## Co2IrAl4 (space group R-3m)
DFT (PBEsol) results
lowest optical phonon frequency at Γ (imaginary shown as negative): 154.0 1/cm

## PtAg6 (space group R-3m), under an applied pressure of 10 GPa
DFT (r2SCAN) results
volume: 15.9 Å³/atom

## BeAs2 (space group C2/c), -1.6% biaxial strain in the (001) plane
DFT (PBEsol) results
total energy per atom referenced to zero strain: 4.347 meV atom⁻¹
average in-plane stress (tensile positive): -2.347 GPa

## InGaS3 (space group R3m)
N12 results
effective mass of electrons: 0.29 m0

## LiNbRhAl (space group F-43m)
hybrid DFT (HSE06) results
Poisson's ratio (Hill): 0.259
longitudinal acoustic velocity (polycrystalline average): 6.632 km s⁻¹
aggregate shear-wave velocity VS: 3.784 km s⁻¹
Debye temperature from elastic constants: 517.6 K

## Co6GaAl5 (space group Cmmm)
HISS results
electronic density of states near the Fermi level (within about 0.4 eV): 0.237 states/eV per atom

## CoAgSb6 (space group R-3)
hybrid DFT (HSE06) results
volume: 24.3 Å³/atom

## Lu2NBi (space group P4/nmm)
SevenNet-l3i5 (machine-learned potential) results
remark: without LO-TO splitting
highest optical phonon frequency at Γ: 487 1/cm

## Rb3PoF (space group Pm-3m)
DFT (PBEsol) results
theoretical min. direct gap: 1.631 eV

## PbCd3Te4 (space group R3m)
hybrid DFT (HSE06) results
density: 5.745 g/cm3
average nearest-neighbor distance ⟨dNN⟩: 2.876 Å
cell length a: 4.663 Å
unit cell dimension c: 48.59 Å
Cd-site bond length averaged over the 4 nearest neighbours: 2.850 Å

## YMgAl4 (space group F-43m), keeping the CaMgAl4 lattice
DFT (PBEsol) results
electronic density of states near the Fermi level (within about 0.2 eV): 0.707 states/eV per atom

## Rb2NaNiF6 (space group Fm-3m)
DFT (r2SCAN) results
enthalpy of formation: -2.69 eV per atom